DFT results

Al₃CoNiRh [P4mm], (110) surface plane, 6.2 Å slab / BEEF-vdW (remark: doubtful: it includes the strain energy of another functional's geometry) / surface formation energy: 1.85 J/m^2
CaAuCuGe2 [I-4m2], neutral Au vacancy, 25-atom cell, from the pure elements / HSE06 (remark: doubtful: it includes the strain energy of another functional's geometry) / formation enthalpy: 1.07 eV
Al₃Ca₃Ge₂Zn [P6̄2m], neutral antisite Zn on the Ge sublattice (Zn_{Ge}), supercell of 27 atoms / WC / near-Fermi-level density of states (DOS, window half-width ≈ 0.4 eV): 0.339 states/eV per atom
radium difluoride [Fm3̄m], (110) surface plane, 9.0 Å slab / HSE06 / average nearest-neighbor distance ⟨dNN⟩: 2.669 Å / distance between the top and bottom atomic planes of the slab: 6.601 Å / min. internuclear distance: 2.640 Å
Ag₄SrZn [P6̄m2], substitutional Pd impurity at the Ag site (Pd_{Ag}) (8-fold site), 1 out of 24 / AM05 (remark: doubtful: it includes the strain energy of another functional's geometry) / energy of substitution: -0.58 eV
InNaSb [P1], substitutional Te impurity at the Sb site (Te_{Sb}) (8-fold site), 1 out of 12 / PBEsol / calculated ε(lowest unoccupied) − ε(highest occupied): 0.000 eV
HfPt2S3Se3 [P3m1], Bi substituting for Se (site 2 of 3), 1 in 12 / LDA (remark: doubtful: it includes the strain energy of another functional's geometry) / energy of substitution: 2.31 eV
In₄SSe₃ [Pm], sheet, 1 ML / HSE12 / calculated minimum direct energy gap: 2.760 eV
MoTaTe₄, substitutional Sb impurity at the Te site (Sb_{Te}) (site 2 of 4) in a sheet, 1 out of 24 / HSEsol (remark: doubtful) / work function Φ: 5.18 eV
fergusonite-type europium tantalate, substitutional F impurity at the O site (F_{O}) (3-fold site), 1 out of 16 / HSE06 / energy of substitution: -0.70 eV
CdHg₂Se₅Zn₂ [Imm2] / r2SCAN / CBM effective mass: 0.05 m0
Co₆Fe₃Ni₂Pd₄ [Cm] / MACE-MPA-0 (machine-learned potential) / K0: 172 GPa
GeSn [R3m], neutral Ge vacancy (V_{Ge}) (site 1 of 7), supercell of 42 atoms, under tin-rich conditions / HSE06 (remark: doubtful: it includes the strain energy of another functional's geometry) / formation enthalpy: 2.58 eV
Ba₄Br₂C₂ClIN₄ [P1] / evGW0+BSE / binding energy E_bind of the lowest momentum-direct exciton: 0.997 eV / real part of the complex refractive index at 589 nm with excitonic effects: 1.919
Mg4STe3 [Pmn21], Cl substituting for S, 1 in 4 / PBEsol / energy of substitution: 1.59 eV
SrPdSb [I41md], (100) surface, 9.0 Å film / r2SCAN+SOC (remark: doubtful: it includes the strain energy of another functional's geometry) / surface formation energy: 0.92 J/m^2